Simulation summary

r²SCAN run on orthorhombic HfO2 [Pca21, #29], polar orthorhombic cell, lattice parameters b < c < a, shear along [001] on (110), other stresses fully relaxed finished: distance between the Hf-O neighbours that the load stretches most (at 8.8% shear strain) = 2.454 Å, distance between the Hf-O neighbours that the load stretches most (at 9.2% shear strain) = 2.515 Å